Calculated properties

CsCl-type cobalt monoaluminide, +4.5% shear, axes [001] and [110] by LDA -> DOS within ~0.2 eV of EF 0.463 states/eV per atom, average Fermi velocity 3.194 10⁵ m/s, strain energy 11.22 meV atom⁻¹, σ_shear 7.328 GPa
GaIn₃NAs₃ (space group R3m) by r²SCAN -> DOS within ~0.2 eV of EF 0.110 states/eV per atom
NbScC₂ (space group R3̄m) by r²SCAN-L -> DOS within ~0.2 eV of EF 0.149 states/eV per atom
V₂MoN (space group C2/m) by WC -> DOS within ~0.2 eV of EF 0.757 states/eV per atom, average Fermi velocity 3.590 10⁵ m/s